Calculated properties

r²SCAN+rVV10 gives the (11-1) Ag$_2$Ga$_2$Te$_3$S surface (space group C2) (terminated by GaTe over Te, from the bulk band edges) an electron affinity of 4.38 eV.

HSE gives the Zr vacancy in BaZr(BO$_3$)$_2$ (space group R-3) a transition level above valence band (0/-2) of 2.05 eV, a transition level below conduction band (0/-2) of 4.01 eV, a transition level above valence band (-2/-4) of 2.42 eV and a transition level below conduction band (-2/-4) of 3.64 eV.

HSE predicts that Cl at the O position paired with Si at the Zr position in m-ZrO$_2$ (remark: some electrons of Si_Zr(-2) may be the host's own) has a binding energy (positive if they attract) (Cl_O(+1) + Si_Zr(-2) → Cl_O–Si_Zr(-1)) of 1.34 eV.

r²SCAN predicts that the (001) surface of V3Zn2 (space group I4/mmm) (ending in V over V) has a work function of 4.66 eV.

r²SCAN predicts that the (110) Y$_3$InN surface (space group Pm-3m) (terminated by half a layer of Y over YInN) has an outer atoms move out from slab middle (Y) of -0.26 Å.

r²SCAN+U predicts that the (11-1) CaNiH$_3$BP$_2$O$_{10}$ surface (space group C2/c) (terminated by O over H (out of HO) and BO$_2$, from the bulk band edges) has an electron affinity of 2.16 eV.

r²SCAN gives the neutral Mg vacancy in S-MgCuAl$_2$ (Mg-rich regime) a unrelaxed formation energy of 1.41 eV and a change of net moment of 0.0 μB.

r²SCAN gives a random substitutional alloy of Ta$_5$Si$_{0.75}$Ga$_{2.25}$ (space group I4/mcm) a mixing energy of -14.2 meV/atom, an interaction parameter of -0.202 eV per shared site, a density of 13.69 g/cm³ and a volume above Vegard's law of 0.0 %.

HSE gives vanadium at the Mg position in MgCd$_7$O$_8$ (space group P3m1) a transition level above valence band (+3/+2) of 1.09 eV and a transition level below conduction band (+3/+2) of 0.37 eV.

r²SCAN+rVV10 with HSE06 band edges predicts that a Cd interstitial in HgCdS$_2$ (space group Pmn2$_1$) (growth conditions most conducive to defect formation) (remark: further charges may be stable) has a formation energy with Fermi level at valence band top (charge +2) of -0.20 eV, a formation energy with Fermi level at valence band top (charge +1) of 1.01 eV and a formation energy with Fermi level at valence band top (charge 0) of 2.25 eV.

r²SCAN gives the (110) MgGe$_2$O$_5$ surface (space group P-1) (terminated by O over O, O and O) a filled surface states above valence top of 0.52 eV, an empty surface states below conduction bottom of 0.18 eV and a tensile surface stress averaged over directions of 2.3 N/m.

r²SCAN predicts that Ti at the Hf position paired with Y at the Hf position in monoclinic HfO$_2$ (space group P2$_1$/c) has a binding energy (positive if they attract) (Ti_Hf(0) + Y_Hf(-1) → Ti_Hf–Y_Hf(-1)) of 0.16 eV, a binding energy (positive if they attract) (Ti_Hf(-1) + Y_Hf(-1) → Ti_Hf–Y_Hf(-2)) of -0.13 eV and a binding energy (positive if they attract) (Ti_Hf(-2) + Y_Hf(-1) → Ti_Hf–Y_Hf(-3)) of -0.35 eV.